Formula	Case	Method	Remark	Result
amorphous oxide with a metal composition of In:Ga:Zn = 1:3:2	O atom (bonded to 2 In, 1 Ga and 1 Zn at 1.85 to 2.32 Å), defect-free, quenched sample 7	LAK on r2SCAN geometries	such values missed their lab check; a learned potential made the glass	¹⁷O quadrupole coupling C_Q (eQV_zz/h) -2.65 MHz
amorphous InGaZnO4 (cooled at 3 K/ps)	O atom (bonded to 2 In, 1 Ga and 1 Zn; 3.49 Å from the defect) at an O vacancy (charge 0; the missing O was bonded to 1 Ga and 3 Zn; nearest metals Ga at 1.6 Å, Zn at 1.8 Å, Zn at 1.8 Å, Zn at 3.1 Å and Ga at 3.4 Å)	LAK on r2SCAN geometries	such values missed their lab check; a learned potential made the glass; the sign means little, as η is near 1	¹⁷O quadrupole coupling C_Q (eQV_zz/h) 2.14 MHz
a-GaZnO (Ga:Zn = 5:1)	O atom (bonded to 2 Ga and 1 Zn; 3.78 Å from the defect) at interstitial H (charge +1; as a hydroxyl; nearest metals Ga at 2.5 Å, Ga at 2.5 Å, Zn at 2.6 Å, Zn at 2.9 Å and Ga at 3.1 Å)	LAK on r2SCAN geometries	such values missed their lab check; a learned potential made the glass	¹⁷O quadrupole coupling C_Q (eQV_zz/h) 5.11 MHz
a-InGaO (In:Ga = 2:1)	O atom (bonded to 2 In and 1 Ga; 3.65 Å from the defect) at an O vacancy (charge +2; the missing O was bonded to 1 In and 2 Ga; nearest metals Ga at 2.3 Å, Ga at 2.4 Å, In at 2.4 Å, Ga at 3.1 Å and Ga at 3.1 Å)	HSE06 on r2SCAN geometries	such values missed their lab check; a learned potential made the glass; the structure isn't a minimum in HSE06; includes a lasting rearrangement of the glass; the sign means little, as η is near 1	¹⁷O quadrupole coupling C_Q (eQV_zz/h) -5.13 MHz
amorphous oxide with a metal composition of In:Ga:Zn = 3:1:2	O atom (bonded to 3 In and 1 Ga; to 2 In and 1 Ga without the defect; 2.89 Å from the defect) at an O vacancy (charge 0; the missing O was bonded to 2 In and 2 Zn; nearest metals Zn at 1.7 Å, In at 2.0 Å, Zn at 2.3 Å, In at 2.5 Å and In at 3.2 Å)	r2SCAN	such values missed their lab check; a learned potential made the glass; it may ionize in a larger cell	¹⁷O quadrupole coupling C_Q (eQV_zz/h) 2.97 MHz; ηQ 0.48
amorphous oxide with a metal composition of In:Ga:Zn = 2:1:1	O atom (bonded to 2 In and 2 Zn; 2.63 Å from the defect) at an O vacancy holding one H (charge -1; as H on metal; the missing O was bonded to 3 In and 1 Zn; nearest metals In at 2.0 Å, In at 2.1 Å, Zn at 2.3 Å, In at 2.5 Å and Zn at 3.3 Å)	LAK on r2SCAN geometries	such values missed their lab check; a learned potential made the glass; it may ionize in a larger cell; metals trap two of the electrons, and in HSE06 such forms are almost never as stable as charge +1; includes a lasting rearrangement of the glass	¹⁷O quadrupole coupling C_Q (eQV_zz/h) -1.44 MHz
am-In2O3	O atom (bonded to 4 In; to 3 In without the defect; 2.68 Å from the defect) at interstitial H (charge -1; as a hydroxyl; nearest metals In at 2.4 Å, In at 2.5 Å, In at 2.6 Å, In at 2.8 Å and In at 3.1 Å)	HSE06 on r2SCAN geometries	such values missed their lab check; a learned potential made the glass; the structure isn't a minimum in HSE06; metals trap two of the electrons, and in HSE06 such forms are almost never as stable as charge +1; includes a lasting rearrangement of the glass	¹⁷O quadrupole coupling C_Q (eQV_zz/h) 3.63 MHz
amorphous oxide with a metal composition of In:Ga:Zn = 4:2:3	O atom (bonded to 3 In and 1 Zn; 3.10 Å from the defect) at interstitial H (charge -1; as H on metal; nearest metals In at 1.9 Å, In at 1.9 Å, Zn at 3.5 Å, Zn at 3.5 Å and In at 3.6 Å)	LAK on r2SCAN geometries	such values missed their lab check; a learned potential made the glass; usually not the lowest form at this charge; includes a lasting rearrangement of the glass	¹⁷O quadrupole coupling C_Q (eQV_zz/h) -1.67 MHz
amorphous In-Ga-Zn oxide (In:Ga:Zn = 2:1:2)	O atom (bonded to 1 In, 1 Ga and 1 Zn; 2.64 Å from the defect) at an O vacancy holding one H (charge -1; as H on metal; the missing O was bonded to 2 Ga and 1 Zn; nearest metals Zn at 1.7 Å, Ga at 1.8 Å, Ga at 2.6 Å, Zn at 2.9 Å and In at 3.2 Å)	r2SCAN	such values missed their lab check; a learned potential made the glass; it may ionize in a larger cell; metals trap two of the electrons, and in HSE06 such forms are almost never as stable as charge +1; includes a lasting rearrangement of the glass	¹⁷O quadrupole coupling C_Q (eQV_zz/h) 4.92 MHz; ηQ 0.48